compound, symmetry, method, Debye temperature Θ_D from the average sound velocity [K]
ScNiCuZn, F-43m, GGA-PBEsol, 334.3
Ag2PtCuAl2, C2, GGA-PBEsol, 280.1